Formula; Space group; Case; Method; Remark; Result
rhombohedral ZnInGaO₄ (indium gallium zinc oxide); R3m; W atom occupying an In lattice site, ordered approximant, net defect charge +3 e, 1×10²⁶ defects/m³, e-ph scattering omitted; r²SCAN + T-matrix and Boltzmann transport; "this method missed its lab check on dopants that give free carriers; the change in the bonds probably reaches beyond the atoms calculated; the real, disordered material conducts heat much less well"; "average phonon-defect scattering rate at 0.5 THz due to the mass difference only 0.0057 ns⁻¹; average phonon-defect scattering rate at 1 THz due to the mass difference only 0.098 ns⁻¹; average phonon-defect scattering rate at 1.5 THz due to the mass difference only 0.68 ns⁻¹; average phonon-defect scattering rate at 2 THz due to the mass difference only 5.7 ns⁻¹; average phonon-defect scattering rate at 3 THz due to the mass difference only 15 ns⁻¹; average phonon-defect scattering rate at 4 THz due to the mass difference only 27 ns⁻¹"
the reaction (EtCp)* → cyclo[C(CHCH3)CHCHCHCH]* + H* on Ru(0001); -; -; r²SCAN+rVV10//rev-vdW-DF2; the same calculation in rev-vdW-DF2 missed its lab check; Ea from the adsorbed reactant 0.17 eV
beta-gallia; -; oxygen divacancy, q = +2, 3-fold coordinated O site, host O–Ga bond lengths 1.84–1.94 Å; DFT (r2SCAN); such values missed their lab check; "initial-state O 1s core-level binding-energy shift relative to the perfect crystal (single atom 2.4 Å from the defect center, lower value of the 2 inequivalent sites at that distance) 0.82 eV; initial-state O 1s core-level shift (CLS, binding-energy scale) from pristine bulk for one atom in the shell 2.4 Å from the defect center, higher in value of the shell's 2 site classes 1.00 eV; initial-state ΔBE(O 1s) vs. defect-free crystal (single atom at r = 3.0 Å from defect center) 0.83 eV; initial-state ΔBE(O 1s) vs. defect-free crystal (single atom at r = 3.3 Å from defect center) 0.90 eV; initial-state ΔBE(O 1s) vs. defect-free crystal (single atom at r = 3.6 Å from defect center) 1.16 eV; average initial-state O 1s core-level shift (CLS, binding-energy scale) from pristine bulk for 3 atoms in the shell 3.7 Å from the defect center, lower in value of the shell's 2 environments 0.80 eV"
amorphous SiO2 with 4.1 OH per nm²; -; reaction O-H* + SiH4 → O-SiH3* + H2, 1.45 nm² cell; r²SCAN+rVV10; "one patch of a glass that a learned potential made; the slab has a lower form"; length of the new Si-O bond in the product 1.66 Å
Si (silicon); -; defect pair of Co in an interstitial position and B on a lattice site, charge 0, spin 1, about C3v symmetry, nucleus: Si with 4 Si at 2.35 to 2.37 Å, 4.63 Å from the atom with the most spin, mean of 3 alike; DD-PBE0 on HSE06 geometries; -; integrated spin magnetization in the atom's Voronoi volume 0.012 electrons
porous OSG low-k dielectric (SiCOH) with Si:CH3 = 3:2 (represented by Si₂₇C₁₈O₄₅H₅₄); -; reaction Si-O + NH3 → Si-NH2 + H-O of one molecule with one Si-O bond, at one Si–O–Si linkage of 131°, 1.64 Å breaking bond selected for a low-energy saddle point, target Si bonded to 3 O and 1 C, leaving O to 2 Si; PBE0-D3(BJ) on r²SCAN+rVV10 geometries; "not checked against measurements; the glass is a bond-switching model"; energy of the pre-reaction complex relative to the gas-phase molecule and the bare glass -0.31 eV
amorphous In-Ga-Zn-O (In:Ga:Zn = 1:3:6); -; "O atom (neighbours Ga at 1.92 Å (which has 4 O), Zn at 2.02 Å (4 O), Zn at 2.02 Å (4 O), Zn at 2.11 Å (4 O); 2.99 Å from the defect) at interstitial H (charge -1; as H on metal; nearest metals Zn at 1.6 Å, Zn at 1.7 Å, Ga at 2.3 Å, Zn at 2.9 Å and Zn at 3.0 Å)"; HSE06 on r²SCAN geometries; "such values missed their lab check; a learned potential made the glass; usually not the lowest form at this charge"; "¹⁷O QCC (C_Q) 3.20 MHz; asymmetry parameter η of the electric field gradient tensor 0.84"
GaN (gallium(III) nitride); -; Ge atom occupying a N lattice site, charge +2, spin 3/2, about C3v symmetry, nucleus: Ga with 3 N at 1.90 Å and 1 Ge at 2.39 Å, 2.39 Å from the atom with the most spin, mean of 3 alike; DD-PBE0 on HSE06 geometries; the isotropic part lacks core polarization; "isotropic hf interaction constant a of ⁶⁹Ga -24.0 MHz; dipolar hyperfine coupling T(⁶⁹Ga) (A∥ = A_iso + 2T) 17.6 MHz"
monoclinic hafnium dioxide; -; Te atom occupying an O lattice site, O site with 4 Hf ligands, mean bond length 2.20 Å, net spin moment 0 μB when the charge is +4 and 1 μB when it is +3; DD-r²SCAN; "it has rearranged away from the named sites; one charge is never the lowest (negative U); an unsure charge correction; such values missed their lab check"; "vertical emission energy for radiative electron capture at charge state +4 1.77 eV; vertical photoionization energy for electron emission from charge state +3 4.92 eV"
clean Si(001)-(2×1) surface with one C substituted just below the reaction site; -; reaction BH3(g) → BH2* + H* (dissociative adsorption) at the two atoms of one dimer (bare Si and bare Si), A = 2.36 nm² per surface cell; rev-vdW-DF2//r²SCAN+rVV10; not checked against measurements; "E_ads of the unreacted molecule (negative = bound) -2.17 eV; reaction energy from separated reactants to product -2.08 eV"
wurtzite AlN; P63mc; Sb on Al's site, charge +2; DFT (PBEsol); -; "d_Sb–N (3 nearest N) 1.98 Å; Sb–N bond-stretching force constant (3 nearest N neighbours) 16.5 eV/Å²; separation between antimony and its 4th closest neighboring nitrogen atom 2.01 Å; spring constant along the line from antimony to the 4th closest nitrogen atom 14.3 eV/Å²"
WFCl₃⁺ formation from gas-phase WFCl₄ (e⁻ + WFCl₄ → WFCl₃⁺ + Cl + 2e⁻); -; -; r²SCAN-D4//ωB97X-D3(BJ); not checked against measurements; thermochemical threshold Eth(0 K) 11.28 eV
HfO₂ (Pca2₁) doped with Si at 6.25% of the cation sublattice; -; (111) film, -1% biaxial strain, one Hf₃₀Si₂O₆₄ SQS; r²SCAN+rVV10; -; "average volume per cation 32.73 Å^3; d_polar, anion average, referenced to fluorite sites 0.204 Å; (σxx + σyy)/2 with z along the plane normal, tensile positive -3.3 GPa"
TiN (100), bare; -; "reaction Ru(PhEt)(Et-chd) → Ru(PhEt)* + Et-chd* (Ru(PhEt)(Et-chd) = (1-ethyl-1,4-cyclohexadiene)(ethylbenzene)ruthenium) at a full inhibitor layer of butanethiol (bound by BuSH → C4H9S* + ½ H2; 5.6 per nm²), A = 1.78 nm² per cell"; rev-vdW-DF2//r²SCAN+rVV10; "not checked against measurements; from a constrained structure, not a true saddle; its electronic state is in doubt; the inhibitors move aside, over an unknown barrier; the reference layer relaxed to a lower form"; "energy of the transition state with respect to the separated reactants 8.41 eV; transition-state energy relative to the adsorbed state 8.89 eV; change in transition-state energy due to the inhibitor (inhibited − uninhibited, most favorable site on each) 8.02 eV"
the gas-phase dissociative ionization e⁻ + GaMe3(PMe3) → GaMe3 + PMe3⁺ + 2 e⁻; -; -; PBE0-D3(BJ)//ωB97X-D3(BJ); not checked against measurements; thermochemical threshold Eth(0 K) 8.40 eV
O adatom overlayer on W(110); -; in-plane cell area 1.14 nm²; rev-vdW-DF2; "the surface itself rearranges; lies above a mixture of thinner and denser layers in rev-vdW-DF2; may be far too high, as forms that rebuild the surface were set aside"; "eΦ at an adsorbate coverage of 15.8 per nm² 6.52 eV; Bader net charge per adsorbed species (mean) at 15.8/nm² -1.02 e"